{"compound": "InTlRbCl6", "space_group": "P312", "method": "r2SCAN+rVV10", "formation energy [eV/atom]": -1.5}
{"compound": "SnBaRb2O4", "space_group": "I-4", "method": "r2SCAN", "formation energy [eV/atom]": -2.0}
{"compound": "Au3AlSn", "space_group": "C2/m", "method": "r2SCAN", "formation energy [eV/atom]": -0.2}
{"compound": "MoTlLiO4", "space_group": "Cm", "method": "r2SCAN", "formation energy [eV/atom]": -2.0}
{"compound": "SnScNaBr6", "space_group": "P-31c", "method": "r2SCAN+rVV10", "formation energy [eV/atom]": -1.5}
{"compound": "Ni4Cu3In", "space_group": "Pmma", "method": "r2SCAN", "formation energy [eV/atom]": 0.0}
{"compound": "PdIr4Ta5", "space_group": "P4/mmm", "method": "r2SCAN", "formation energy [eV/atom]": -0.6}
{"compound": "UPa3Rb3N8", "space_group": "R-3m", "method": "r2SCAN", "formation energy [eV/atom]": -1.4}
{"compound": "Ir8Rh2Ni", "space_group": "C2/m", "method": "r2SCAN", "formation energy [eV/atom]": 0.0}
{"compound": "RhNiSr", "space_group": "Imma", "method": "r2SCAN", "formation energy [eV/atom]": -0.1}
{"compound": "PuSm3Pm2N6", "space_group": "C2/m", "method": "r2SCAN", "formation energy [eV/atom]": -1.7}
{"compound": "MgCu7Y8O20", "space_group": "P1", "method": "r2SCAN", "formation energy [eV/atom]": -2.6}
{"compound": "ZnBiCsSe3", "space_group": "P21/m", "method": "r2SCAN+rVV10", "formation energy [eV/atom]": -0.9}
{"compound": "GaZn4Pt3La2", "space_group": "P-4m2", "method": "r2SCAN", "formation energy [eV/atom]": -0.8}
{"compound": "Mn6O7F5", "space_group": "P1", "method": "r2SCAN+U", "formation energy [eV/atom]": -2.3}
{"compound": "ZnSr2", "space_group": "Pnma", "method": "r2SCAN", "formation energy [eV/atom]": -0.1}
{"compound": "CoRu5Ir6", "space_group": "Immm", "method": "r2SCAN", "formation energy [eV/atom]": 0.0}
{"compound": "La2Ir4InSi3", "space_group": "P-4m2", "method": "r2SCAN", "formation energy [eV/atom]": -0.9}
{"compound": "Ag5TeO6", "space_group": "C2/m", "method": "r2SCAN", "formation energy [eV/atom]": -0.5}
{"compound": "FeMnCuS4", "space_group": "P4122", "method": "r2SCAN", "formation energy [eV/atom]": -0.6}
{"compound": "In2La2Ge", "space_group": "Cmcm", "method": "r2SCAN", "formation energy [eV/atom]": -0.8}
{"compound": "MgHfIn2", "space_group": "P4/mmm", "method": "r2SCAN", "formation energy [eV/atom]": -0.2}
{"compound": "AcAlNpO6", "space_group": "P312", "method": "r2SCAN", "formation energy [eV/atom]": -3.3}
{"compound": "SrCs6Br8", "space_group": "R-3", "method": "r2SCAN+rVV10", "formation energy [eV/atom]": -2.1}
{"compound": "Au6ZrSc5", "space_group": "Immm", "method": "r2SCAN", "formation energy [eV/atom]": -0.8}
{"compound": "Pd3Ag2O8", "space_group": "C2/m", "method": "r2SCAN", "formation energy [eV/atom]": -0.3}
{"compound": "CeEuAgTe2Se", "space_group": "Cmcm", "method": "r2SCAN+rVV10", "formation energy [eV/atom]": -1.5}
{"compound": "Zr2Sc", "space_group": "C2/c", "method": "r2SCAN", "formation energy [eV/atom]": 0.0}
{"compound": "Pd2La2Ge", "space_group": "C2/c", "method": "r2SCAN", "formation energy [eV/atom]": -0.9}
{"compound": "MnTi3P6O24", "space_group": "R3", "method": "r2SCAN+U", "formation energy [eV/atom]": -2.5}
{"compound": "IrSr2N2", "space_group": "I4/mmm", "method": "r2SCAN", "formation energy [eV/atom]": -0.7}
{"compound": "NaLi2Mn(CO3)(PO4)", "space_group": "P-1", "method": "r2SCAN+U", "formation energy [eV/atom]": -2.3}